DFT results

| formula | space group | system | theory | remark | result |
|---|---|---|---|---|---|
| Co1 Ni3 Si8 | Cmmm | +2% uniaxial strain along [001], other dimensions held | PBE | - | density of states within about 0.4 eV of the Fermi energy 0.226 states/eV per atom; E_strained − E_unstrained 3.971 meV per atom; uniaxial stress (tension positive) 4.841 GPa |
| Ga2 Li1 Zn1 | P2/m | on the lattice of LiCdGa2 | SCAN | - | density of states within about 0.4 eV of the Fermi energy 0.329 states/eV per atom |
| C2 Nb1 Ta1 | Fd-3m | - | PBE | - | density of states within about 0.4 eV of the Fermi energy 0.339 states/eV per atom; total energy with respect to the R-3m-ordered phase -0.051 meV per atom |
| SnMo3Se2Te6 | Cm | - | rev-vdW-DF2 | - | density of states within about 0.4 eV of the Fermi energy 0.355 states/eV per atom |
| Al6N5P | P3m1 | +2% biaxial strain in the (0001) plane, other dimensions held | PBE | - | density of states within about 0.4 eV of the Fermi energy 0.051 states/eV per atom |
| Au1 Pd1 | I4/mmm | - | PBE | doubtful: the average over energy may be far from the value at the Fermi level itself, and can even change the other way | density of states within about 0.4 eV of the Fermi energy 0.758 states/eV per atom |
| Hg3 In1 Na8 Pb4 | P-6m2 | +1.5% biaxial strain in the (0001) plane | LDA | - | density of states within about 0.4 eV of the Fermi energy 0.254 states/eV per atom; E_strained − E_unstrained 2.887 meV per atom; half-trace of the in-plane stress tensor (compression negative) 1.220 GPa |
| N3 Nb1 Ta1 Zr1 | C2/c | - | r2SCAN | - | density of states within about 0.4 eV of the Fermi energy 0.326 states/eV per atom |